Simulation summary

hexagonal HgNb₂ (P6₃/mmc, #194); r2SCAN+rVV10; D(E) averaged from about 0.2 eV below to about 0.2 eV above EF 0.536 states/eV per atom
rhombohedral C₅Hf₂Ta₃ (R-3m, #166), -2% isotropic strain within the (0001) plane; SevenNet-l3i5 (machine-learned potential); mean atomic volume 11 Å³/atom
trigonal O₂SeY₂ (P-3m1, #164), [0001] axis strained uniaxially by -2%; DFT-PBEsol; calculated Eg (direct) 2.492 eV
ReMoO6 (P4mm); PET-OMAD-S (machine-learned potential); Hill-averaged shear modulus GH 110.0 GPa; Young's modulus E in the Hill approximation 283.3 GPa; C11 371.9 GPa; C12 239.0 GPa; C13 100.3 GPa; C33 396.4 GPa